DFT results

r2SCAN+rVV10 run on BaMnSbF (P4/nmm) finished: maximum phonon wavenumber = 325 cm⁻¹, zone-center wavenumber νLO of the highest longitudinal mode = 322 cm⁻¹, mean phonon frequency = 147 cm⁻¹, TD derived from the average phonon frequency = 281 K, largest phonon band gap = 8 cm⁻¹, zero-point energy (ZPE) = 27.3 meV atom⁻¹
r2SCAN meta-GGA run on Pt5AgSi (P4/mmm) finished: maximum phonon wavenumber = 377 cm⁻¹, mean phonon frequency = 142 cm⁻¹, TD derived from the average phonon frequency = 273 K, largest phonon band gap = 121 cm⁻¹, zero-point energy (ZPE) = 26.5 meV atom⁻¹, gravimetric heat capacity at constant volume (298 K) = 0.149 J/g·K
r2SCAN meta-GGA run on Al2GeO4 (Ama2) finished: maximum phonon wavenumber = 1088 cm⁻¹, zone-center wavenumber νLO of the highest longitudinal mode = 1088 cm⁻¹, mean phonon frequency = 435 cm⁻¹, TD derived from the average phonon frequency = 834 K, largest phonon band gap = 156 cm⁻¹, zero-point energy (ZPE) = 80.9 meV atom⁻¹
r2SCAN meta-GGA run on LaAu2Si2 (I4/mmm) finished: maximum phonon wavenumber = 406 cm⁻¹, mean phonon frequency = 156 cm⁻¹, TD derived from the average phonon frequency = 299 K, largest phonon band gap = 75 cm⁻¹, zero-point energy (ZPE) = 29.0 meV atom⁻¹, gravimetric heat capacity at constant volume (298 K) = 0.199 J/g·K
r2SCAN+rVV10 run on Sb2Te3 (P-3m1) finished: maximum phonon wavenumber = 176 cm⁻¹, mean phonon frequency = 90 cm⁻¹, TD derived from the average phonon frequency = 172 K, largest phonon band gap = 0 cm⁻¹, zero-point energy (ZPE) = 16.7 meV atom⁻¹, gravimetric heat capacity at constant volume (298 K) = 0.196 J/g·K; vs observed: Sb2Te3 (R-3m): Debye temperature = 157 K
r2SCAN meta-GGA run on TmRuSi (Pnma) finished: maximum phonon wavenumber = 365 cm⁻¹, mean phonon frequency = 188 cm⁻¹, TD derived from the average phonon frequency = 360 K, largest phonon band gap = 67 cm⁻¹, zero-point energy (ZPE) = 34.9 meV atom⁻¹, gravimetric heat capacity at constant volume (298 K) = 0.231 J/g·K
r2SCAN meta-GGA run on Ir5B4 (P6_3/mmc) finished: maximum phonon wavenumber = 633 cm⁻¹, mean phonon frequency = 280 cm⁻¹, TD derived from the average phonon frequency = 537 K, largest phonon band gap = 16 cm⁻¹, zero-point energy (ZPE) = 52.1 meV atom⁻¹, gravimetric heat capacity at constant volume (298 K) = 0.186 J/g·K
r2SCAN meta-GGA run on La2SnO2 (I4/mmm) (remark: has imaginary modes; may be too low, without LO-TO splitting) finished: maximum phonon wavenumber = 538 cm⁻¹
r2SCAN meta-GGA run on ruarsite (RuAsS) finished: maximum phonon wavenumber = 447 cm⁻¹, mean phonon frequency = 260 cm⁻¹, TD derived from the average phonon frequency = 498 K, largest phonon band gap = 27 cm⁻¹, zero-point energy (ZPE) = 48.3 meV atom⁻¹, gravimetric heat capacity at constant volume (298 K) = 0.313 J/g·K
r2SCAN+U run on NiInO3 (Pnma) (remark: has imaginary modes; may be too low, without LO-TO splitting) finished: maximum phonon wavenumber = 613 cm⁻¹
r2SCAN meta-GGA run on ZrCu5 (F-43m) finished: maximum phonon wavenumber = 355 cm⁻¹, mean phonon frequency = 164 cm⁻¹, TD derived from the average phonon frequency = 315 K, largest phonon band gap = 9 cm⁻¹, zero-point energy (ZPE) = 30.5 meV atom⁻¹, gravimetric heat capacity at constant volume (298 K) = 0.345 J/g·K
r2SCAN meta-GGA run on LaSb3O9 (Cmcm) finished: maximum phonon wavenumber = 864 cm⁻¹, mean phonon frequency = 385 cm⁻¹, TD derived from the average phonon frequency = 739 K, largest phonon band gap = 35 cm⁻¹, zero-point energy (ZPE) = 71.7 meV atom⁻¹, gravimetric heat capacity at constant volume (298 K) = 0.368 J/g·K
r2SCAN+rVV10 run on Tl2HfSe3 (P2_1/m) finished: maximum phonon wavenumber = 217 cm⁻¹, zone-center wavenumber νLO of the highest longitudinal mode = 217 cm⁻¹, mean phonon frequency = 100 cm⁻¹, TD derived from the average phonon frequency = 192 K, largest phonon band gap = 0 cm⁻¹, zero-point energy (ZPE) = 18.6 meV atom⁻¹
r2SCAN+rVV10 run on Na2LiY3Se6 (C2/m) finished: maximum phonon wavenumber = 255 cm⁻¹, zone-center wavenumber νLO of the highest longitudinal mode = 255 cm⁻¹, mean phonon frequency = 142 cm⁻¹, TD derived from the average phonon frequency = 273 K, largest phonon band gap = 0 cm⁻¹, zero-point energy (ZPE) = 26.5 meV atom⁻¹
r2SCAN+rVV10 run on La3AlO (Pm-3m) finished: maximum phonon wavenumber = 383 cm⁻¹, mean phonon frequency = 162 cm⁻¹, TD derived from the average phonon frequency = 310 K, largest phonon band gap = 128 cm⁻¹, zero-point energy (ZPE) = 30.1 meV atom⁻¹, gravimetric heat capacity at constant volume (298 K) = 0.254 J/g·K
r2SCAN meta-GGA run on Ti2Pt2InBi (I-42d) finished: maximum phonon wavenumber = 256 cm⁻¹, zone-center wavenumber νLO of the highest longitudinal mode = 253 cm⁻¹, mean phonon frequency = 154 cm⁻¹, TD derived from the average phonon frequency = 295 K, largest phonon band gap = 10 cm⁻¹, zero-point energy (ZPE) = 28.6 meV atom⁻¹
r2SCAN meta-GGA run on ZrNbO4 (I4_1md) (remark: has imaginary modes; may be too low, without LO-TO splitting) finished: maximum phonon wavenumber = 709 cm⁻¹
r2SCAN meta-GGA run on Cu2CdSiSe2S2 (C2) finished: maximum phonon wavenumber = 506 cm⁻¹, zone-center wavenumber νLO of the highest longitudinal mode = 506 cm⁻¹, mean phonon frequency = 194 cm⁻¹, TD derived from the average phonon frequency = 373 K, largest phonon band gap = 93 cm⁻¹, zero-point energy (ZPE) = 36.1 meV atom⁻¹
r2SCAN meta-GGA run on CsCl-type ScMg finished: maximum phonon wavenumber = 268 cm⁻¹, mean phonon frequency = 182 cm⁻¹, TD derived from the average phonon frequency = 349 K, largest phonon band gap = 24 cm⁻¹, zero-point energy (ZPE) = 33.9 meV atom⁻¹, gravimetric heat capacity at constant volume (298 K) = 0.671 J/g·K
r2SCAN meta-GGA run on WMn2B4 (Immm) finished: maximum phonon wavenumber = 827 cm⁻¹, mean phonon frequency = 441 cm⁻¹, TD derived from the average phonon frequency = 847 K, largest phonon band gap = 107 cm⁻¹, zero-point energy (ZPE) = 82.1 meV atom⁻¹, gravimetric heat capacity at constant volume (298 K) = 0.354 J/g·K
r2SCAN meta-GGA run on Y3RuO7 (C2221) finished: maximum phonon wavenumber = 778 cm⁻¹, mean phonon frequency = 338 cm⁻¹, TD derived from the average phonon frequency = 649 K, largest phonon band gap = 0 cm⁻¹, zero-point energy (ZPE) = 62.9 meV atom⁻¹, gravimetric heat capacity at constant volume (298 K) = 0.449 J/g·K
r2SCAN meta-GGA run on Li3GdP2 (P-3m1) finished: maximum phonon wavenumber = 487 cm⁻¹, zone-center wavenumber νLO of the highest longitudinal mode = 477 cm⁻¹, mean phonon frequency = 271 cm⁻¹, TD derived from the average phonon frequency = 520 K, largest phonon band gap = 28 cm⁻¹, zero-point energy (ZPE) = 50.4 meV atom⁻¹
r2SCAN meta-GGA run on Bi2(SeO3)3 (P21/c) finished: maximum phonon wavenumber = 826 cm⁻¹, zone-center wavenumber νLO of the highest longitudinal mode = 822 cm⁻¹, mean phonon frequency = 325 cm⁻¹, TD derived from the average phonon frequency = 624 K, largest phonon band gap = 125 cm⁻¹, zero-point energy (ZPE) = 60.5 meV atom⁻¹
r2SCAN+U run on La2NiRuO6 (P21/c) (remark: may be too low, without LO-TO splitting) finished: maximum phonon wavenumber = 668 cm⁻¹
r2SCAN meta-GGA run on Ta2Mo2C3 (C2/m) finished: maximum phonon wavenumber = 731 cm⁻¹, mean phonon frequency = 366 cm⁻¹, TD derived from the average phonon frequency = 701 K, largest phonon band gap = 317 cm⁻¹, zero-point energy (ZPE) = 68.0 meV atom⁻¹, gravimetric heat capacity at constant volume (298 K) = 0.221 J/g·K
r2SCAN meta-GGA run on wurtzite-stannite Cu2MnSiSe4 finished: maximum phonon wavenumber = 425 cm⁻¹, zone-center wavenumber νLO of the highest longitudinal mode = 421 cm⁻¹, mean phonon frequency = 171 cm⁻¹, TD derived from the average phonon frequency = 329 K, largest phonon band gap = 151 cm⁻¹, zero-point energy (ZPE) = 31.9 meV atom⁻¹
r2SCAN meta-GGA run on Zr3Cu4Si2 (P-62m) finished: maximum phonon wavenumber = 383 cm⁻¹, mean phonon frequency = 201 cm⁻¹, TD derived from the average phonon frequency = 386 K, largest phonon band gap = 79 cm⁻¹, zero-point energy (ZPE) = 37.4 meV atom⁻¹, gravimetric heat capacity at constant volume (298 K) = 0.352 J/g·K
r2SCAN meta-GGA run on TiP-type HfAs finished: maximum phonon wavenumber = 256 cm⁻¹, mean phonon frequency = 157 cm⁻¹, TD derived from the average phonon frequency = 302 K, largest phonon band gap = 27 cm⁻¹, zero-point energy (ZPE) = 29.2 meV atom⁻¹, gravimetric heat capacity at constant volume (298 K) = 0.186 J/g·K
r2SCAN meta-GGA run on V5Ge3 (P6_3/mcm) finished: maximum phonon wavenumber = 348 cm⁻¹, mean phonon frequency = 218 cm⁻¹, TD derived from the average phonon frequency = 418 K, largest phonon band gap = 0 cm⁻¹, zero-point energy (ZPE) = 40.5 meV atom⁻¹, gravimetric heat capacity at constant volume (298 K) = 0.382 J/g·K
r2SCAN meta-GGA run on NiGa2S4 (C2) finished: maximum phonon wavenumber = 400 cm⁻¹, zone-center wavenumber νLO of the highest longitudinal mode = 400 cm⁻¹, mean phonon frequency = 227 cm⁻¹, TD derived from the average phonon frequency = 436 K, largest phonon band gap = 27 cm⁻¹, zero-point energy (ZPE) = 42.2 meV atom⁻¹
r2SCAN meta-GGA run on Ti3Zn3C (Fd-3m) finished: maximum phonon wavenumber = 585 cm⁻¹, mean phonon frequency = 246 cm⁻¹, TD derived from the average phonon frequency = 472 K, largest phonon band gap = 208 cm⁻¹, zero-point energy (ZPE) = 45.8 meV atom⁻¹, gravimetric heat capacity at constant volume (298 K) = 0.434 J/g·K
r2SCAN meta-GGA run on Ga2AlCrSe6 (C2/c) finished: maximum phonon wavenumber = 322 cm⁻¹, zone-center wavenumber νLO of the highest longitudinal mode = 322 cm⁻¹, mean phonon frequency = 171 cm⁻¹, TD derived from the average phonon frequency = 328 K, largest phonon band gap = 0 cm⁻¹, zero-point energy (ZPE) = 31.8 meV atom⁻¹